First-principles data

F in place of O at the 180° domain wall on (100) in tetragonal PbTiO3, with a and b clamped to SrTiO3, charge +1, defect at (0.5, 0, 0.5) of the non-polar parent's cell, one defect per 65 Å² of wall; r2SCAN+rVV10; shortest bond of F (at its best place at the wall) 2.04 Å; Bader charge of F (at its best place at the wall) -0.81 e; shortest bond of F (in its preferred domain) 2.07 Å; Bader charge of F (in its preferred domain) -0.81 e
F-doped 180° (010) domain wall (F on the O site) in the polar orthorhombic Pca2_1 phase of HfO2, Pbca-like boundary, tetragonal distortion in antiphase, polar layers in registry, net defect charge +1 e, at reduced coordinates (0.25, 0.25, 0.25) of the nonpolar parent phase, 4-fold O site, one defect every 53 Å² of boundary; r2SCAN+rVV10; shortest bond of F (at its best place at the wall) 2.17 Å; Bader charge of F (at its best place at the wall) -0.82 e; shortest bond of F (in its preferred domain) 2.17 Å; Bader charge of F (in its preferred domain) -0.82 e
F in place of O at the 180° domain wall on (010) in polar orthorhombic (Pca21) Hf0.5Zr0.5O2, with the tetragonal pattern reversed and the polar layers in register, which is locally Pbca, cations ordered in planes that alternate along c, charge +1, defect at (0.25, 0.25, 0.25) of the non-polar parent's cell, 4-fold O site, one defect per 53 Å² of wall; r2SCAN+rVV10; shortest bond of F (at its best place at the wall) 2.17 Å; Bader charge of F (at its best place at the wall) -0.82 e; shortest bond of F (in its preferred domain) 2.17 Å; Bader charge of F (in its preferred domain) -0.82 e